Q: What does rMS-RPBEl give for Zr₄SO₃H₄Br₄ (space group R3m, rhombohedral) (remark: doubtful: it includes the strain energy of another functional's geometry)?
A: The E_mix (ref. ZrSHBr and ZrOHBr, both R3m) is -7.256 meV per atom.